DFT results

Q: What does HSE06 give for a neutral Sn vacancy in BaCuSn intermetallic (space group P6_3/mmc) (24-atom supercell, elemental reference states) (remark: doubtful: it includes the strain energy of another functional's geometry)?
A: The energy of formation is 1.48 eV.

Task: estimate the HSE06 result for neutral H in an interstitial position in La6P2Se3Si (space group C2/m) (36-atom supercell, elemental reference states) (remark: doubtful: it includes the strain energy of another functional's geometry).
Answer: energy of formation 0.01 eV

Task: estimate the r2SCAN result for a neutral Ge-on-Sn antisite in SnGe3Te4 (space group R3m) (32-atom cell, from the pure elements).
Answer: energy of formation 0.36 eV

Q: What does MACE-MPA-0+D3(BJ) (machine-learned potential) give for a neutral Ga-on-P antisite (site 7 of 7) in Ga6Al2P7Sb (space group P1) (32-atom cell, from the pure elements)?
A: The energy of formation is 1.75 eV.

Q: What does PBEsol give for a neutral Mn vacancy (next to 2 Fe and 10 Mn) in Mn7Fe (space group Fm-3m) (32-atom cell, Fe-rich) (remark: doubtful: the cells may be in different spin or electronic states, so their differences needn't come from the stated change)?
A: The energy of formation is 2.38 eV.

Task: estimate the HSE06 result for neutral antisite In on the Ga sublattice (site 3 of 3) in InGa6As7 (indium gallium arsenide) (space group I-4m2) (28-atom supercell, elemental reference states) (remark: doubtful: it includes the strain energy of another functional's geometry).
Answer: energy of formation 0.38 eV

Q: What does r²SCAN+rVV10 give for a neutral Ti vacancy in Ti2RuRh intermetallic (space group Fm-3m) (32-atom supercell, elemental reference states)?
A: The energy of formation is 2.08 eV.

Q: What does r²SCAN+rVV10 give for a neutral S vacancy (next to 2 Cd and 2 Pb) in Cd5PbS3Se3 (space group Cm) (36-atom supercell, elemental reference states) (remark: doubtful: it includes the strain energy of another functional's geometry)?
A: The energy of formation is 2.26 eV.